Simulation summary

PBEsol (partly with r2SCAN force constants) + T-matrix predicts that the point defect Ag_Si in 4H-silicon carbide (4H phase, Si h-site, charge q = 0, 3 unpaired spins) (remark: not checked against measurements; leaves out scattering by the defect's spin or reorientation; from a small supercell, whose images affect the defect strongly) has a frequency of the lowest phonon-scattering resonance, sharp or broad, determined from scattering phase shifts of 3.7 THz. DLPNO-CCSD(T)/CBS//B3LYP-D4 plus ωB97M-V/SMD solvation predicts that the aqueous cleavage of the Si-H bond of SiH2(CH3)-H (a cluster model of hydrogen-rich SiC or SiCO) by F⁻ (extra explicit waters: 3, etchant: 1 M, mechanism: associative) (remark: this method missed its lab check; the change with temperature is unreliable) has a common logarithm of the transition-state theory (TST) rate per bond per second in 1 molar etchant at 80 °C of -5.7. r2SCAN+rVV10 on rev-vdW-DF2 geometries gives an ordered monolayer of C6H6O (R-OH → RO* + ½ H2, R = phenyl) on bare (100)-oriented copper surface (coverage 4.51 molecules nm⁻², 2 per surface cell) (remark: this kind of calculation missed its lab check; such changes were mostly too negative) a ΔΦ of -0.30 eV. rev-vdW-DF2 gives Si₂Cl₆ adsorbed on (111)-oriented, Ni/Si-terminated NiSi after prior adsorption of 2.6 PF₃ per nm² (A = 1.16 nm²) (remark: this method missed its lab check on clean surfaces) an energy of adsorption (negative = exothermic) of -0.46 eV and a change in adsorbate binding energy from the clean surface (positive = weakened, negative = strengthened) of 0.08 eV. HISS predicts that interstitial oxygen near the interface between amorphous HfO₂ and the underlying amorphous Al₂O₃ (interface 2, 0.1 Å into a-Al₂O₃, bonds to 1 Al + 2 Hf + 1 O (q = 0) and to 1 Al + 2 Hf (q = -2)) (remark: one site in one model; not converged with the cell's size; the same calculation in HSE06 missed its lab check) has an effective electron correlation energy, U_eff, of the defect in charge state -1 of -0.76 eV. RPBE on r2SCAN geometries gives Re on Al's site in Ti2AlN [P63/mmc] (remark: not checked against measurements) a heat of solution of rhenium (references: bulk Re and bulk Al) of 1.14 eV. r2SCAN+rVV10 gives wurtzite GaN with 8.33% In on the cation sublattice ((0001) film, -3% biaxial strain, one Ga₄₄In₄N₄₈ SQS, lowest-barrier unconstrained switching path found, 48 f.u.) a transition-state cell volume normalised by the number of cation sites of 22.80 Å3, a lattice parameter ratio c/a of the transition-state structure of 1.750 and a calculated Eg (at the transition state) of 2.12 eV. DFT-HSE06 predicts that a nearest-neighbor Y_Al–V_Al pair in alpha-alumina [R3̄c] (minimum-energy configuration at every charge state) (remark: not checked against measurements) has a shift of the defect formation energy on -1.5% hydrostatic volume change, q = -1, Fermi level pinned at the valence band maximum of 383 meV, a shift of the defect formation energy on +1.5% hydrostatic volume change, q = -1, Fermi level pinned at the valence band maximum of -397 meV, a strain-induced shift in formation energy under -2% in-plane biaxial strain on (001), q = -1, EF = E_VBM of 400 meV, a strain-induced shift in formation energy under +2% in-plane biaxial strain on (001), q = -1, EF = E_VBM of -793 meV, a ΔE_form (-1% strain, uniaxial stress ∥ [100], q = -1, EF at VBM, most stable orientation) of -15 meV and a ΔE_form (+1% strain, uniaxial stress ∥ [100], q = -1, EF at VBM, most stable orientation) of -217 meV. DFT-r2SCAN predicts that an O atom (bonded to 2 In and 2 Zn; 3.21 Å from the defect) at an O vacancy (charge 0; the missing O was bonded to 3 In and 1 Zn; nearest metals Zn at 1.6 Å, In at 2.1 Å, In at 2.3 Å, In at 2.8 Å and In at 2.9 Å) in amorphous In-Ga-Zn oxide (In:Ga:Zn = 5:1:6) (remark: such values missed their lab check; a learned potential made the glass; the sign means little, as η is near 1) has an oxygen-17 quadrupolar coupling C_Q of -2.56 MHz and a quadrupolar asymmetry parameter ηQ of 0.91. HSE06 on r2SCAN geometries gives a Ga atom (with a share of the trapped electrons; neighbours O at 1.89, 1.92 and 1.95 Å; nearest metal Ga at 2.46 Å; 4.03 Å from the defect) at interstitial H (charge -1; as a hydroxyl; nearest metals In at 2.7 Å, In at 2.9 Å, Ga at 3.1 Å, Ga at 3.2 Å and In at 3.2 Å) in a-InGaZnO (In:Ga:Zn = 1:2:1) (remark: such values missed their lab check; a learned potential made the glass; metals trap two of the electrons, and in HSE06 such forms are almost never as stable as charge +1; includes a lasting rearrangement of the glass) a ⁷¹Ga quadrupolar coupling constant C_Q of -27.5 MHz and a quadrupolar asymmetry parameter ηQ of 0.65. r2SCAN on PBEsol geometries predicts that amorphous Ti₄₈B₁₂N₄₀ (a-Ti₄₈B₁₂N₄₀) (quenched from the melt) (remark: some light atoms bonded to each other; a learned potential made the glass) has a density of states at the Fermi energy N(EF) of 0.40 states/(eV atom). r2SCAN molecular dynamics gives one impact of a neutral 50 eV Ar atom on amorphous SiO₂ with surface densities of 2.1 OSi(CH3)3 per nm² and 2.1 OH per nm² (projectile launched perpendicular to the surface, aimed to miss hydrogen at height 1.5 Å by 1.65 Å and oxygen at depth 1.2 Å by 0.92 Å, 0 K substrate, negative depths lie above the highest host atom) (remark: one trajectory, not a mean; a learned potential made the glass) a distance from the projectile to the nearest atom at 26.2 fs of 1.72 Å, a distance from the projectile to the nearest atom at 29.8 fs of 1.58 Å, a distance from the projectile to the nearest atom at 73.1 fs of 2.19 Å, a distance from the projectile to the nearest atom at 162.6 fs of 2.70 Å, a distance from the projectile to the nearest atom at 278.9 fs of 3.21 Å and a distance from the projectile to the nearest atom at 393.7 fs of 3.35 Å. harmonic transition-state theory on rev-vdW-DF2 predicts that the elementary step Si₃H₈* → SiH₃SiHSiH₃* + H* on the Si termination of NiSi₂(111) at 15.6 nm⁻² Ni precoverage (A = 1.15 nm²) (remark: this method missed its lab check on clean surfaces' barriers; the barrier may be far too high, as the path may not begin at the reactant's lowest pose) has a log10 of the reaction probability per gas-surface collision at 300 °C of 0.0. DD-PBE0 on HSE06 geometries predicts that a nearest-neighbor Hf_La–V_La pair in hexagonal lanthanum oxide (charge -3, spin 1/2, about C1 symmetry, nucleus: La with 7 O at 2.33 to 2.75 Å, 6.8 Å from the atom with the most spin) (remark: not fully relaxed; probably depends on the cell's size; the isotropic part lacks core polarization) has a ¹³⁹La isotropic hyperfine coupling constant of 14.8 MHz and an anisotropic ¹³⁹La hyperfine coupling constant b (A∥ = a + 2b) of -0.28 MHz. ωB97M-V/C-PCM//B3LYP-D4 predicts that Ti–O bond cleavage in Ti(OH)F₂-OTi(OH)₃ (a cluster model of TiO₂) by HF₂⁻ in aqueous solution (3 additional explicit waters, etchant concentration 1 mol/L, via initial coordination of the entering group to the metal) (remark: this method missed its lab check; includes the metal's uptake of water; the metal may hold too few waters; forms with a further bridge, which can be much lower, were left out) has a G_rel of the reactant complex (RC) at 25 °C, with the infinitely separated reactants set to zero of -49.6 kJ mol⁻¹, a first transition-state free energy with respect to infinitely separated reactants (titanium–fluorine bond formation and hydrogen transfer, 25 °C) of -26.8 kJ mol⁻¹, a ΔG of the first intermediate (bond unbroken, new non-aqua ligand on the metal) vs. separated reactants at 25 °C of -79.3 kJ mol⁻¹, a Gibbs free energy of TS2 (Ti–F bond formation) relative to the separated reactants at 25 °C of -45.2 kJ mol⁻¹, a Gibbs free energy change at 25 °C from the separated reactants to the second intermediate, with the bond intact and a new non-water ligand on the metal center of -105.6 kJ mol⁻¹ and a TS3 Gibbs energy vs. free reactants (2 H transfers, 25 °C) of -33.2 kJ mol⁻¹. DFT-r2SCAN gives an added Mg atom in a-Cu₅₀Zr₅₀ (atom relaxed after insertion at the largest voids, unweighted mean over sites) (remark: a learned potential made the glass) a magnetic moment of Mg at its equilibrium site of 0 Bohr magnetons and a relaxed NN distance around Mg of 2.50 Å. RPBE//rev-vdW-DF2 predicts that the reaction O3* → O2* + O* on Rh(211) precovered with 1.7 (MeCp) per nm² (1.78 nm² cell) (remark: the layer rearranges into a lower form than its reference; it may split as it lands; the layer has a lower arrangement that the search missed; no saddle was found on the path) has a proposed-path E_max relative to infinitely separated product adsorbates of 2.79 eV. LAK with a full core hole on r2SCAN geometries gives an O atom (neighbours Ga at 2.01 Å (which has 5 O), In at 2.12 Å (5 O), In at 2.16 Å (5 O), In at 2.32 Å (5 O); 2.4 Å from the defect) at an O vacancy (charge +2; the missing O was bonded to 1 In and 2 Ga; nearest metals Ga at 1.9 Å, Ga at 2.1 Å, In at 2.4 Å, In at 3.4 Å and In at 3.6 Å) in a-In-Ga-O (cation ratio In:Ga = 1:1) (broadening of 1 eV, energy axis shifted so the ZnO peak matches experiment) (remark: such values missed their lab check; a learned potential made the glass) a photon energy at which the O K-edge absorption cross section first reaches 0.25 Mb of 531.97 eV, a spectral centroid Ec of the oxygen K-edge absorption in the range 528 to 548 eV of 538.29 eV, an E_peak (O K-edge XAS, peak 1 of 3) of 533.4 eV, an absorption peak position E_peak at the O K edge (peak 2 of 3) of 537.9 eV and a position of the 3rd of 3 oxygen K-edge X-ray absorption peaks of 545.2 eV. ωB97X-D3(BJ) predicts that the metathesis reaction Hf(CH₃)₂I₂ + Al(CH₃)₃ → Hf(CH₃)₃I + Al(CH₃)₂I in the gas phase has a length of the reacting Hf–I bond in the first reactant of 2.67 Å, a Hf-I Mayer BO (reacting bond, reactant 1) of 1.13, a net charge on the Hf atom in reactant 1 by Hirshfeld partitioning of 0.60 e, a R_Al–C (reacting bond in reactant 2) of 1.96 Å, an Al–C Mayer bond order in the second reactant (reacting bond) of 1.05 and a q_Hirshfeld(Al) in reactant 2 of 0.59 e. LAK on r2SCAN geometries gives an O atom (bonded to 1 In, 1 Ga and 2 Zn; 2.75 Å from the defect) at interstitial H (charge -1; as a hydroxyl; nearest metals In at 2.4 Å, In at 2.6 Å, Zn at 2.6 Å, Zn at 2.8 Å and Ga at 2.9 Å) in melt-quenched amorphous InGaZnO₄ (quench rate 270 K/ps) (remark: such values missed their lab check; a learned potential made the glass; it may ionize in a larger cell; metals trap two of the electrons, and in HSE06 such forms are almost never as stable as charge +1; includes a lasting rearrangement of the glass) an oxygen-17 quadrupolar coupling C_Q of -2.41 MHz. ωB97X-D3(BJ) gives the transition state of the gas-phase addition Ta((CH3)3CN)(N(CH3)2)3 + SiH2Cl2 → Ta(SiH2ClNC(CH3)3)(N(CH3)2)3Cl (singlet channel, step 2 out of 2) a Si-Cl bond length (bond that breaks during the reaction) of 2.25 Å, a Si–Cl Mayer BO (bond cleaved in the reaction) of 0.73, a Ta-Cl internuclear distance for the bond formed in going from reactants to products of 2.60 Å, a MBO(Ta–Cl) for the bond formed during the reaction of 0.48, a Si-N internuclear distance for the bond formed in going from reactants to products of 1.87 Å and a MBO(Si–N) for the bond formed during the reaction of 0.80. DFT-r2SCAN predicts that a Ga atom (bonded to 5 O; to 4 O without the defect; 2.54 Å from the defect) at interstitial H (charge -1; as a hydroxyl; nearest metals Ga at 2.5 Å, Ga at 2.5 Å, Ga at 2.6 Å, Ga at 3.0 Å and Ga at 3.1 Å) in a-Ga-Zn-O (cation ratio Ga:Zn = 2:1) (remark: not checked against measurements; a learned potential made the glass; metals trap two of the electrons; includes a lasting rearrangement of the glass; without the cell's charged background, about 0.2 eV higher per unit of positive charge; with the core hole its sign may differ) has a Ga 1s binding energy shift in the initial-state approximation, relative to the Ga mean in the pristine film of -0.59 eV and a defect-induced initial-state shift in the Ga 1s binding energy of the same atom of -0.38 eV. DFT-PBEsol predicts that a 6-atom Fe cluster on the bare GaAs(110) surface (most stable structure located, not reacted with the substrate) (remark: the same calculation in r2SCAN+rVV10 missed its lab check; a larger cell may hold a lower, longer shape; rests on an intact structure that is metastable against reacting with the surface; a cluster reacted with the surface in this method; the flat form may be barely stable, or a saddle; its magnetic state differs between methods; the flat form isn't level) has a per-atom dissociation energy of the supported cluster into isolated adatoms of 0.61 eV, an energy to remove one atom from the cluster as an isolated adatom of 0.89 eV, a formation energy per atom relative to the bulk metal of 1.54 eV, a mean adsorption energy per atom relative to free atoms (positive = exothermic) of 4.12 eV and an energy to split into supported clusters of 3 and 3 atoms of -1.21 eV. B3LYP-D4/C-PCM gives the aqueous-phase hydrolysis of the Zr-O linkage by water in the Zr(OH)₃-OZr(OH)₃ cluster representing ZrO₂ (hydrolysis in pure water, 2 additional explicit water molecules) (remark: this method missed its lab check; rough, as its top isn't a saddle; the metal has fewer neighbors than in many solids, so may react far more easily than its film; the metal may hold too few waters; ωB97M-V's barriers on metals are below measured ones; forms with a further bridge, which can be much lower, were left out) a ΔG at 25 °C from the lower to the upper of the two points defining the ωB97M-V barrier of 42.9 kJ mol⁻¹. r2SCAN+rVV10 gives the reaction O-H* + MoCl5 → O-MoCl4* + HCl (first ligand exchange) on hydroxylated m-HfO₂(1̄11) (2.3 terminal OH nm⁻², 2.3 bridging OH nm⁻²) (surface supercell of 1.31 nm²) (remark: this method missed its lab check on barriers; a higher saddle may lie on the way; a lower path may exist) a transition-state energy relative to the separated reactants of -1.73 eV and a reverse barrier from the adsorbed products of 1.19 eV. r2SCAN+rVV10 predicts that acetic acid adsorbed on hydroxylated monoclinic ZrO2(001), with 7.5 bridging OH per nm² (coverage 0.93 per nm², reacted: split into C2H3O2 (on Zr) and H (on O), 1 O-H bond opened) (remark: not checked against measurements; other products may be lower) has a reaction energy for chemisorption from the gas, with reaction at the surface (negative = exothermic) of -1.61 eV. r2SCAN+rVV10 gives an O dangling bond (backed by three Hf) with added H near the interface of amorphous HfO2 on monolayer MoS2 (distance from interface 2 into the amorphous HfO₂: 1.5 Å) (remark: one site in one model; a lower structure may be missing; not checked against measurements) a binding energy (positive if bound) relative to interstitial H 5.4 Å into the amorphous HfO2 (Fermi level at mid-gap of monolayer MoS2) of 0.41 eV and a binding energy (positive if bound) relative to interstitial H 5.4 Å into the amorphous HfO2 (Fermi level at the CBM of monolayer MoS2) of 0.41 eV. rev-vdW-DF2 gives CN on the Al-precovered (14.3 atoms nm⁻²), Al/Co-terminated CoAl(110) surface (A = 0.91 nm²) an adsorbate net charge from Bader charge analysis of -1.09 e, an adsorbate-induced work function change of 0.44 eV and a harmonic ν_max of the adsorbate of 1945 cm-1. DFT-r2SCAN predicts that the (100) face of boron phosphide (BP) [F4̄3m] (slab thickness 18.1 Å, 1×1 cell, relaxed, interplanar spacing at the cleavage plane 1.13 Å, terminations P and B, B side, B site at depth 1.12 Å from the outermost atom) (remark: may depend on the slab's thickness) has an out-of-plane displacement Δz from the bulk site (positive outward) of -1.31 Å, a displacement parallel to the surface from the ideal bulk site of 1.61 Å, a Bader effective charge Q of -0.07 e and a nearest-neighbor B-B distance of 1.74 Å. r2SCAN+rVV10 gives the ligand transfer F* + SiCl3(CH3) → Cl* + SiFCl2(CH3), which hands Cl to a top Hf atom (originally bonded to 6 F) on HfF₄(100) facet (cell area 1.52 nm²) an interatomic Cl-Hf distance in the activated complex (bond made by the reaction) of 2.52 Å, an interatomic Si-F distance in the activated complex (bond made by the reaction) of 1.99 Å, a Si-Cl separation at the saddle point (bond broken in the reaction) of 2.39 Å, a F-Hf separation at the saddle point (bond broken in the reaction) of 2.06 Å and a lower-bound estimate of the imaginary harmonic frequency at the transition state of 102 cm-1. LAK on r2SCAN geometries gives an O atom (bonded to 1 In and 3 Zn; 3.06 Å from the defect) at an O vacancy (charge 0; the missing O was bonded to 1 In and 3 Zn; nearest metals Zn at 1.7 Å, Zn at 1.9 Å, Zn at 2.0 Å, In at 2.6 Å and Zn at 3.1 Å) in a-In-Zn-O (cation ratio In:Zn = 1:5) (remark: such values missed their lab check; a learned potential made the glass; it may ionize in a larger cell) an oxygen-17 quadrupolar coupling C_Q of 1.73 MHz. rev-vdW-DF2//r2SCAN+rVV10 gives the reaction Si3H8(g) → SiH(SiH3)2* + H* (dissociative adsorption; SiH(SiH3)2 goes to the Ge rest atom and H to the Ge adatom) at an adatom and the nearest rest atom (bare Ge and bare Ge) on clean Ge(111)-2x2, adatom model (surface supercell of 1.66 nm²) (remark: not checked against measurements) a pre-reaction adsorption energy, negative when bound of -0.46 eV and an energy change on going from the separated reactants to the product of -0.25 eV.